crystal & space group & method & result \\
\hline
NiMgP & P4/nmm & r2SCAN & elastic constant C$_{11}$ 195 GPa; elastic constant C$_{12}$ 61.0 GPa; elastic constant C$_{13}$ 82.6 GPa; elastic constant C$_{33}$ 208 GPa; elastic constant C$_{44}$ 70.5 GPa; elastic constant C$_{66}$ 48.2 GPa \\
Ba$_{4}$O$_{3}$F & Pm-3m & r2SCAN & average QTAIM atomic volume of Ba 25.8 Å³; average QTAIM atomic volume of O 17.3 Å³; average QTAIM atomic volume of F 13.9 Å³ \\